Relaxed structures from a DFT study of interstitial N at the threading edge (a-type) dislocation in AlN (P63mc)

They can include metastable forms and reference structures, such as a clean host or a free molecule. Learned potentials proposed many of the starting structures, and made any amorphous part.

The defect in the dipole's cell (Al340N341, charge -1), relaxed in r2SCAN:
681
Lattice="26.4386 0 -0.0002 1.6211 26.9622 -0.0001 0 0 9.9566" pbc="T T T"
Al 17.81 13.812 0
Al 19.356 16.478 0.019
Al 16.437 16.705 0.009
Al 13.488 16.879 0.001
Al 18.087 19.361 0.043
Al 15.096 19.532 0.011
Al 16.909 22.131 0.018
Al 18.758 24.676 0.008
Al 19.993 22.037 0.063
N 8.989 9.056 1.821
N 22.214 16.206 1.848
N 25.095 16.389 1.826
N 1.541 16.672 1.85
N 23.591 18.976 1.762
N 21.011 19.211 1.85
N 26.369 19.316 1.823
N 24.077 21.798 1.797
N 27.398 22.045 1.847
N 18.904 0.194 1.899
N 22.175 0.15 1.889
N 25.478 0.25 1.883
N 2.366 0.419 1.885
N 15.582 0.374 1.904
N 5.687 0.59 1.891
N 12.266 0.564 1.902
N 8.977 0.661 1.898
N 20.561 2.819 1.892
N 23.796 2.826 1.888
N 0.631 2.928 1.888
N 17.313 2.902 1.898
N 3.948 3.096 1.891
N 14.011 3.079 1.901
N 7.309 3.301 1.897
N 10.659 3.295 1.902
N 19.003 5.517 1.894
N 22.182 5.475 1.888
N 25.37 5.514 1.887
N 2.158 5.638 1.891
N 15.797 5.638 1.901
N 5.454 5.855 1.901
N 12.514 5.857 1.909
N 8.98 6.245 1.931
N 20.659 8.184 1.884
N 23.724 8.176 1.879
N 17.617 8.286 1.888
N 26.779 8.266 1.877
N 3.34 8.453 1.874
N 14.632 8.471 1.886
N 6.216 8.741 1.853
N 11.762 8.749 1.86
N 22.197 10.875 1.873
N 25.184 10.926 1.867
N 19.217 10.957 1.882
N 1.693 11.11 1.867
N 16.282 11.15 1.887
N 4.596 11.362 1.865
N 13.379 11.38 1.878
N 7.491 11.613 1.855
N 10.485 11.618 1.86
N 20.727 13.609 1.873
N 23.681 13.576 1.855
N 17.824 13.837 1.89
N 26.601 13.763 1.855
N 3.067 14.014 1.862
N 14.909 14.048 1.887
N 5.994 14.228 1.864
N 11.982 14.24 1.877
N 8.988 14.304 1.868
N 19.365 16.519 1.902
N 16.442 16.725 1.896
N 4.481 16.871 1.861
N 13.495 16.894 1.888
N 7.477 16.976 1.87
N 10.496 16.983 1.879
N 18.074 19.39 1.918
N 2.882 19.506 1.851
N 15.09 19.542 1.899
N 5.913 19.624 1.868
N 12.05 19.643 1.888
N 8.981 19.672 1.879
N 20.077 21.96 1.867
N 16.908 22.12 1.916
N 4.187 22.208 1.869
N 7.38 22.305 1.88
N 10.554 22.324 1.89
N 13.725 22.26 1.9
N 22.147 24.416 1.899
N 25.513 24.521 1.872
N 18.76 24.646 1.916
N 2.416 24.716 1.874
N 15.458 24.823 1.904
N 5.709 24.876 1.882
N 12.201 24.945 1.898
N 8.964 24.963 1.89
Al 22.658 20.525 2.289
Al 26.608 15.552 2.448
Al 22.219 17.948 2.435
Al 25.054 18.164 2.418
Al 1.459 18.47 2.442
Al 25.844 21.06 2.39
Al 2.622 21.279 2.437
Al 23.865 23.587 2.427
Al 27.233 23.82 2.439
Al 18.925 1.999 2.474
Al 22.176 1.956 2.468
Al 25.449 2.046 2.465
Al 2.32 2.208 2.467
Al 15.63 2.167 2.479
Al 5.657 2.391 2.47
Al 12.305 2.367 2.478
Al 8.982 2.474 2.474
Al 20.583 4.615 2.475
Al 23.782 4.622 2.472
Al 0.569 4.719 2.472
Al 17.376 4.699 2.479
Al 3.843 4.882 2.475
Al 14.118 4.869 2.483
Al 7.206 5.091 2.496
Al 10.768 5.085 2.502
Al 19.106 7.313 2.482
Al 22.189 7.27 2.477
Al 25.279 7.309 2.475
Al 1.91 7.428 2.477
Al 16.054 7.433 2.487
Al 4.909 7.619 2.48
Al 13.068 7.624 2.488
Al 7.735 7.924 2.489
Al 10.246 7.929 2.493
Al 20.686 9.976 2.481
Al 23.705 9.966 2.474
Al 17.693 10.083 2.486
Al 26.711 10.06 2.471
Al 3.227 10.251 2.47
Al 14.752 10.273 2.484
Al 6.127 10.517 2.47
Al 11.853 10.526 2.478
Al 8.989 10.755 2.473
Al 19.22 12.745 2.486
Al 22.197 12.655 2.474
Al 25.187 12.709 2.465
Al 1.683 12.905 2.463
Al 16.303 12.954 2.486
Al 4.592 13.151 2.466
Al 13.389 13.171 2.483
Al 7.507 13.364 2.474
Al 10.471 13.369 2.48
Al 23.7 15.342 2.458
Al 20.716 15.38 2.488
Al 17.84 15.643 2.493
Al 3.065 15.809 2.458
Al 14.921 15.845 2.49
Al 6.003 16.003 2.469
Al 11.975 16.017 2.484
Al 8.988 16.075 2.477
Al 19.492 18.349 2.493
Al 16.54 18.523 2.502
Al 4.425 18.657 2.458
Al 13.545 18.681 2.488
Al 7.457 18.758 2.469
Al 10.509 18.765 2.478
Al 18.493 21.158 2.501
Al 15.282 21.325 2.489
Al 5.808 21.407 2.457
Al 12.124 21.429 2.479
Al 8.971 21.457 2.47
Al 20.396 23.656 2.488
Al 17.068 23.904 2.485
Al 4.098 23.99 2.453
Al 13.804 24.05 2.48
Al 7.353 24.093 2.464
Al 10.578 24.115 2.473
Al 22.154 26.245 2.466
Al 25.465 26.323 2.453
Al 18.829 26.427 2.483
Al 2.357 26.502 2.458
Al 15.511 26.616 2.479
Al 5.678 26.668 2.463
Al 12.225 26.744 2.475
Al 8.964 26.762 2.469
N 22.92 20.684 4.181
N 7.704 7.836 4.341
N 10.276 7.836 4.345
N 8.99 10.724 4.33
N 25.196 12.692 4.349
N 7.516 13.343 4.35
N 23.698 15.322 4.332
N 26.62 15.53 4.334
N 3.079 15.787 4.347
N 22.173 17.925 4.303
N 25.049 18.141 4.29
N 1.46 18.449 4.332
N 25.892 21.08 4.323
N 18.922 2.022 4.386
N 22.177 1.982 4.379
N 25.455 2.079 4.375
N 2.324 2.241 4.377
N 15.628 2.191 4.39
N 5.662 2.42 4.385
N 12.299 2.394 4.394
N 8.982 2.498 4.39
N 20.584 4.629 4.379
N 23.783 4.639 4.375
N 0.568 4.74 4.375
N 17.378 4.713 4.385
N 3.84 4.906 4.381
N 14.121 4.887 4.39
N 7.222 5.124 4.391
N 10.749 5.118 4.396
N 19.11 7.309 4.374
N 22.189 7.271 4.371
N 25.276 7.31 4.367
N 1.897 7.422 4.364
N 16.068 7.421 4.375
N 4.878 7.595 4.359
N 13.099 7.596 4.368
N 20.682 9.963 4.369
N 23.707 9.957 4.362
N 26.716 10.046 4.358
N 17.686 10.063 4.374
N 3.233 10.231 4.359
N 14.745 10.248 4.373
N 6.132 10.488 4.351
N 11.848 10.495 4.359
N 22.194 12.638 4.358
N 19.204 12.719 4.371
N 1.699 12.883 4.351
N 16.282 12.922 4.377
N 4.608 13.128 4.354
N 13.373 13.146 4.371
N 10.463 13.348 4.356
N 20.695 15.347 4.362
N 17.806 15.595 4.38
N 14.902 15.82 4.381
N 6.012 15.987 4.354
N 11.964 16 4.37
N 8.988 16.062 4.361
N 19.406 18.247 4.384
N 16.517 18.499 4.394
N 4.428 18.647 4.352
N 13.535 18.67 4.382
N 7.458 18.753 4.363
N 10.505 18.76 4.372
N 18.477 21.145 4.425
N 2.633 21.288 4.353
N 15.282 21.328 4.399
N 5.81 21.415 4.365
N 12.124 21.435 4.385
N 8.972 21.465 4.375
N 20.416 23.69 4.41
N 23.893 23.659 4.356
N 17.067 23.926 4.402
N 27.244 23.857 4.358
N 4.103 24.016 4.366
N 7.356 24.113 4.375
N 10.578 24.132 4.382
N 13.802 24.069 4.391
N 22.153 26.277 4.386
N 18.829 26.448 4.396
N 25.476 26.372 4.369
N 2.365 26.54 4.37
N 15.506 26.643 4.394
N 5.683 26.698 4.377
N 8.967 26.786 4.382
N 12.223 26.768 4.388
Al 25.481 0.281 4.949
Al 5.44 5.864 4.936
Al 12.529 5.861 4.943
Al 8.985 6.299 4.861
Al 8.989 8.997 4.942
Al 26.61 13.753 4.949
Al 25.091 16.386 4.934
Al 1.542 16.656 4.939
Al 23.532 18.983 4.891
Al 26.333 19.303 4.918
Al 2.863 19.496 4.944
Al 24.194 21.862 4.926
Al 27.405 22.061 4.932
Al 4.183 22.221 4.947
Al 25.52 24.567 4.939
Al 2.415 24.745 4.945
Al 18.903 0.21 4.962
Al 22.175 0.171 4.951
Al 2.367 0.448 4.952
Al 15.587 0.387 4.968
Al 5.688 0.613 4.955
Al 12.268 0.582 4.965
Al 8.979 0.678 4.96
Al 20.56 2.833 4.959
Al 23.796 2.845 4.955
Al 17.314 2.919 4.963
Al 0.631 2.953 4.954
Al 3.947 3.122 4.954
Al 14.015 3.097 4.962
Al 7.309 3.326 4.951
Al 10.66 3.317 4.954
Al 19.008 5.524 4.962
Al 22.182 5.484 4.96
Al 25.366 5.526 4.955
Al 15.809 5.645 4.96
Al 2.148 5.651 4.951
Al 20.66 8.181 4.966
Al 23.723 8.176 4.961
Al 17.621 8.277 4.97
Al 26.775 8.263 4.959
Al 3.333 8.441 4.959
Al 14.639 8.453 4.97
Al 6.22 8.707 4.953
Al 11.758 8.712 4.959
Al 19.211 10.943 4.973
Al 22.196 10.868 4.966
Al 25.189 10.92 4.959
Al 1.701 11.096 4.956
Al 16.272 11.128 4.973
Al 4.607 11.341 4.957
Al 13.368 11.357 4.969
Al 7.503 11.585 4.959
Al 10.474 11.589 4.964
Al 20.719 13.595 4.974
Al 23.683 13.572 4.956
Al 17.806 13.806 4.977
Al 3.08 13.995 4.951
Al 14.895 14.025 4.975
Al 6.006 14.209 4.958
Al 11.969 14.221 4.97
Al 8.988 14.29 4.963
Al 22.206 16.216 4.951
Al 19.333 16.464 4.983
Al 16.432 16.703 4.986
Al 4.484 16.857 4.953
Al 13.486 16.879 4.978
Al 7.478 16.966 4.961
Al 10.492 16.973 4.969
Al 18.078 19.363 5.001
Al 15.092 19.534 4.987
Al 5.906 19.622 4.956
Al 12.05 19.64 4.975
Al 8.979 19.671 4.965
Al 16.939 22.124 4.989
Al 7.379 22.316 4.958
Al 10.557 22.333 4.967
Al 13.735 22.268 4.976
Al 22.149 24.434 4.953
Al 18.784 24.633 4.976
Al 15.468 24.836 4.974
Al 5.709 24.898 4.953
Al 8.966 24.98 4.96
Al 12.205 24.96 4.967
Al 20.912 19.008 5.131
N 21.711 20.741 5.103
Al 20.188 21.902 5.106
N 23.511 19.014 6.746
N 6.216 8.742 6.831
N 11.761 8.748 6.838
N 8.989 9.056 6.799
N 25.184 10.926 6.845
N 1.692 11.112 6.846
N 4.596 11.362 6.843
N 7.491 11.613 6.833
N 10.484 11.617 6.838
N 23.68 13.573 6.831
N 26.597 13.77 6.835
N 3.066 14.015 6.84
N 5.993 14.228 6.842
N 8.987 14.304 6.847
N 22.206 16.192 6.809
N 25.081 16.403 6.81
N 1.535 16.674 6.827
N 4.478 16.871 6.839
N 7.475 16.976 6.849
N 26.346 19.322 6.798
N 2.871 19.504 6.831
N 5.908 19.623 6.847
N 24.086 21.812 6.817
N 27.391 22.042 6.838
N 4.184 22.206 6.849
N 18.904 0.194 6.878
N 22.175 0.151 6.867
N 25.479 0.253 6.863
N 2.366 0.419 6.864
N 15.581 0.373 6.881
N 5.687 0.59 6.87
N 12.266 0.563 6.88
N 8.977 0.661 6.877
N 20.56 2.819 6.87
N 23.796 2.826 6.866
N 0.632 2.929 6.866
N 17.313 2.902 6.877
N 3.948 3.097 6.869
N 14.011 3.079 6.879
N 7.309 3.301 6.876
N 10.659 3.295 6.88
N 19.003 5.516 6.872
N 22.182 5.475 6.866
N 25.371 5.514 6.865
N 2.158 5.639 6.87
N 15.796 5.638 6.879
N 5.454 5.855 6.879
N 12.513 5.856 6.887
N 8.981 6.245 6.91
N 20.659 8.183 6.862
N 23.724 8.175 6.857
N 17.617 8.284 6.866
N 26.779 8.266 6.855
N 3.34 8.454 6.852
N 14.631 8.469 6.864
N 22.197 10.873 6.851
N 19.216 10.952 6.86
N 16.279 11.145 6.865
N 13.378 11.379 6.856
N 20.723 13.6 6.851
N 17.815 13.821 6.868
N 14.906 14.045 6.865
N 11.98 14.24 6.855
N 19.332 16.475 6.873
N 16.432 16.718 6.877
N 13.489 16.893 6.866
N 10.493 16.983 6.857
N 18.049 19.368 6.887
N 15.075 19.542 6.876
N 12.044 19.644 6.867
N 8.978 19.672 6.857
N 16.901 22.116 6.891
N 7.378 22.305 6.859
N 10.552 22.324 6.868
N 13.721 22.261 6.878
N 22.141 24.417 6.875
N 25.516 24.532 6.854
N 18.759 24.642 6.886
N 2.416 24.716 6.854
N 15.459 24.821 6.884
N 5.709 24.876 6.861
N 12.201 24.946 6.876
N 8.963 24.964 6.869
N 20.905 19.051 6.981
N 20.076 21.934 6.964
Al 22.319 20.546 7.128
Al 22.175 1.956 7.446
Al 25.45 2.047 7.445
Al 2.32 2.208 7.446
Al 5.657 2.391 7.449
Al 23.782 4.622 7.45
Al 26.71 10.06 7.449
Al 3.226 10.252 7.449
Al 6.126 10.517 7.448
Al 25.186 12.709 7.442
Al 1.681 12.909 7.441
Al 4.59 13.152 7.445
Al 23.692 15.337 7.432
Al 26.598 15.563 7.427
Al 3.06 15.811 7.436
Al 6 16.004 7.447
Al 25.002 18.197 7.378
Al 1.438 18.473 7.419
Al 4.418 18.657 7.436
Al 7.453 18.757 7.447
Al 25.806 21.062 7.388
Al 2.615 21.278 7.419
Al 5.805 21.406 7.437
Al 8.97 21.457 7.448
Al 23.857 23.588 7.405
Al 27.23 23.82 7.419
Al 4.096 23.99 7.432
Al 7.353 24.093 7.443
Al 22.153 26.245 7.44
Al 25.465 26.327 7.436
Al 2.357 26.502 7.437
Al 5.677 26.667 7.442
Al 8.964 26.762 7.448
Al 18.925 1.999 7.452
Al 15.63 2.167 7.456
Al 12.305 2.366 7.456
Al 8.982 2.474 7.453
Al 20.583 4.615 7.453
Al 0.569 4.719 7.45
Al 17.376 4.699 7.457
Al 3.843 4.882 7.453
Al 14.117 4.868 7.461
Al 7.206 5.091 7.475
Al 10.768 5.085 7.48
Al 19.106 7.312 7.46
Al 22.189 7.269 7.455
Al 25.28 7.309 7.453
Al 1.91 7.429 7.455
Al 16.054 7.431 7.465
Al 4.908 7.62 7.458
Al 13.067 7.623 7.467
Al 7.734 7.924 7.467
Al 10.245 7.928 7.471
Al 20.685 9.974 7.459
Al 23.705 9.966 7.452
Al 17.692 10.08 7.464
Al 14.749 10.27 7.463
Al 11.851 10.525 7.456
Al 8.989 10.754 7.451
Al 19.216 12.738 7.464
Al 22.196 12.653 7.451
Al 16.296 12.946 7.466
Al 13.386 13.169 7.461
Al 7.506 13.364 7.453
Al 10.469 13.369 7.458
Al 20.708 15.37 7.46
Al 17.819 15.618 7.476
Al 14.912 15.841 7.468
Al 11.971 16.016 7.462
Al 8.985 16.075 7.455
Al 22.215 17.908 7.455
Al 19.399 18.263 7.523
Al 16.517 18.519 7.477
Al 13.536 18.68 7.466
Al 10.505 18.765 7.457
Al 18.469 21.141 7.461
Al 15.276 21.325 7.461
Al 12.121 21.429 7.457
Al 20.38 23.664 7.456
Al 17.07 23.9 7.456
Al 10.577 24.115 7.451
Al 13.803 24.05 7.457
Al 18.827 26.426 7.451
Al 15.511 26.615 7.456
Al 12.225 26.745 7.453
N 22.189 7.27 9.349
N 25.276 7.309 9.345
N 1.897 7.421 9.342
N 4.878 7.595 9.337
N 13.099 7.597 9.346
N 7.704 7.836 9.32
N 10.276 7.836 9.323
N 20.682 9.962 9.347
N 23.707 9.955 9.34
N 26.718 10.044 9.336
N 3.233 10.23 9.337
N 6.132 10.488 9.329
N 11.848 10.495 9.337
N 8.99 10.724 9.308
N 22.195 12.633 9.337
N 19.201 12.715 9.35
N 25.2 12.685 9.326
N 1.7 12.884 9.329
N 4.608 13.128 9.332
N 13.374 13.146 9.35
N 7.516 13.343 9.328
N 10.463 13.348 9.334
N 20.693 15.336 9.34
N 23.705 15.3 9.309
N 26.618 15.532 9.311
N 3.078 15.788 9.326
N 6.012 15.988 9.332
N 11.965 16 9.348
N 8.988 16.063 9.339
N 22.217 17.844 9.301
N 25.04 18.145 9.252
N 1.451 18.45 9.31
N 4.424 18.648 9.33
N 7.456 18.753 9.342
N 22.513 20.583 9.301
N 25.81 21.06 9.317
N 2.612 21.285 9.334
N 5.804 21.415 9.344
N 23.846 23.632 9.333
N 27.229 23.848 9.335
N 4.098 24.014 9.345
N 2.361 26.534 9.349
N 18.922 2.026 9.364
N 22.178 1.982 9.357
N 25.452 2.074 9.354
N 2.323 2.239 9.356
N 15.625 2.197 9.368
N 5.661 2.419 9.364
N 12.298 2.395 9.372
N 8.982 2.498 9.368
N 20.584 4.63 9.357
N 23.783 4.638 9.354
N 0.567 4.738 9.354
N 17.378 4.715 9.363
N 3.84 4.905 9.359
N 14.12 4.889 9.368
N 7.221 5.124 9.369
N 10.748 5.119 9.374
N 19.11 7.309 9.353
N 16.067 7.421 9.353
N 17.685 10.063 9.352
N 14.745 10.249 9.352
N 16.285 12.926 9.357
N 17.819 15.606 9.367
N 14.905 15.821 9.36
N 19.434 18.271 9.4
N 16.528 18.502 9.374
N 13.538 18.67 9.362
N 10.505 18.759 9.351
N 18.446 21.137 9.387
N 15.276 21.328 9.376
N 12.122 21.435 9.363
N 8.97 21.464 9.353
N 20.392 23.745 9.377
N 17.064 23.928 9.38
N 7.355 24.113 9.353
N 10.577 24.131 9.361
N 13.8 24.069 9.37
N 22.15 26.282 9.364
N 25.466 26.356 9.352
N 18.821 26.467 9.369
N 15.504 26.646 9.371
N 5.682 26.697 9.355
N 8.966 26.786 9.361
N 12.222 26.768 9.367
Al 8.985 6.3 9.839
Al 23.993 21.788 9.838
Al 18.901 0.216 9.939
Al 22.174 0.171 9.93
Al 25.476 0.273 9.927
Al 2.364 0.445 9.93
Al 15.581 0.398 9.946
Al 5.687 0.612 9.934
Al 12.267 0.584 9.943
Al 8.978 0.678 9.938
Al 20.561 2.834 9.938
Al 23.796 2.844 9.933
Al 17.314 2.921 9.941
Al 0.629 2.95 9.932
Al 3.946 3.121 9.932
Al 14.013 3.1 9.941
Al 7.309 3.326 9.929
Al 10.659 3.318 9.933
Al 19.008 5.524 9.94
Al 22.183 5.484 9.938
Al 25.366 5.525 9.934
Al 2.147 5.65 9.929
Al 15.808 5.646 9.938
Al 5.44 5.863 9.914
Al 12.529 5.863 9.921
Al 20.66 8.18 9.944
Al 23.723 8.174 9.94
Al 17.621 8.277 9.948
Al 26.776 8.261 9.937
Al 3.333 8.44 9.937
Al 14.639 8.454 9.948
Al 6.22 8.707 9.931
Al 11.758 8.713 9.938
Al 8.989 8.997 9.921
Al 22.196 10.865 9.944
Al 25.191 10.915 9.937
Al 1.701 11.096 9.934
Al 4.607 11.341 9.935
Al 13.368 11.357 9.948
Al 7.503 11.585 9.937
Al 10.474 11.589 9.942
Al 23.688 13.559 9.936
Al 26.61 13.753 9.925
Al 3.08 13.996 9.929
Al 6.006 14.21 9.936
Al 11.969 14.221 9.949
Al 8.988 14.29 9.941
Al 22.212 16.169 9.948
Al 25.085 16.387 9.903
Al 1.539 16.656 9.917
Al 4.483 16.857 9.931
Al 7.478 16.967 9.94
Al 10.493 16.973 9.948
Al 23.521 18.975 9.854
Al 21.032 19.099 9.926
Al 26.318 19.295 9.896
Al 2.856 19.495 9.921
Al 5.903 19.621 9.934
Al 8.978 19.671 9.944
Al 27.363 22.051 9.9
Al 4.173 22.219 9.924
Al 7.375 22.315 9.936
Al 10.555 22.333 9.945
Al 22.141 24.447 9.934
Al 25.498 24.537 9.912
Al 2.406 24.737 9.922
Al 5.706 24.896 9.931
Al 8.964 24.98 9.938
Al 12.203 24.96 9.945
Al 19.21 10.941 9.951
Al 16.273 11.13 9.952
Al 20.717 13.587 9.952
Al 14.896 14.026 9.955
Al 12.051 19.64 9.954
Al 13.73 22.268 9.955
Al 15.462 24.84 9.952
